Computed values

Calculations on a sheet of niobium dioxide (NbO2) (+1% biaxial strain in its plane) with optB88-vdW yield an E_strain of 3.291 meV/atom and an average in-plane stress (tensile positive) of 2.689 N/m. With GGA-PBEsol, we obtain for a sheet of WMoS4 (+6% uniaxial strain in its plane, at right angles to a shortest lattice vector, other dimensions held) a CBM depth below vacuum of 4.47 eV.